{"formula": "TiNbAl₂", "sg": "P4/mmm, no. 123", "case": "superlattice with a 1 + 1 repeat", "xc": "HSE06", "elastic stiffness constant C33 [GPa]": 224.4, "elastic stiffness constant C44 [GPa]": 124.7, "νH": 0.255, "polycrystalline P-wave velocity [km s⁻¹]": 7.052, "isotropic aggregate VS [km s⁻¹]": 4.044, "Debye temperature from elastic wave velocities [K]": 527.5}
{"formula": "L12 Pt3Ag", "sg": "Pm-3m", "xc": "LDA", "density of states N(E) averaged over approximately EF ± 0.4 eV [states/eV per atom]": 0.923}
{"formula": "Lu2BiO2", "sg": "I4/mmm", "xc": "r2SCAN", "calculated density [g/cm3]": 10.26, "average nearest-neighbor distance ⟨dNN⟩ [Å]": 2.448, "lattice parameter a [Å]": 3.801, "lattice constant c [Å]": 13.24, "average nearest-neighbor distance around Lu (CN = 4) [Å]": 2.186, "experimental value": "a = 3.806, c = 13.063 Å (ThCr2Si2 type, polycrystal, excess oxygen incorporated using CaO, powder XRD Rietveld)"}
{"formula": "Hf₂V₂FeRuNi₂", "sg": "Pmm2, no. 25", "case": "superlattice with a 2 + 2 repeat", "xc": "r2SCAN", "cell volume per atom [Å^3/atom]": 14.0}
{"formula": "Pt2In3", "sg": "P-3m1", "xc": "RPA@r2SCAN", "formation enthalpy [eV per atom]": -0.57}
{"formula": "TiPtCuAu", "sg": "I4̄m2, no. 119", "xc": "SevenNet-l3i5 (machine-learned potential)", "cell volume per atom [Å^3/atom]": 15.2}
{"formula": "HgGeBi₂", "sg": "I4̄2d, no. 122", "xc": "r2SCAN", "calculated density [g/cm3]": 8.176, "average nearest-neighbor distance ⟨dNN⟩ [Å]": 2.804, "lattice parameter a [Å]": 6.640, "lattice constant c [Å]": 12.74, "average nearest-neighbor distance around Bi (CN = 4) [Å]": 2.838}
{"formula": "BaPbTi₂S₆", "sg": "P4/mmm, no. 123", "case": "superlattice with a 1 + 1 repeat", "xc": "HSE06", "cell volume per atom [Å^3/atom]": 21.7}